Simulation summary

Within B3LYP-D4/C-PCM with 12 explicit outer waters, aqueous [LaF4(OH)(H2O)2]²⁻ (capped trigonal prismatic, singlet) is found to have a mean bond length from La to F of 2.422 Å, a mean bond length from La to hydroxide of 2.515 Å, a mean bond length from La to water of 2.748 Å, a number of hydrogen bonds donated to the outer waters of 5 and a number of hydrogen bonds accepted from the outer waters of 11.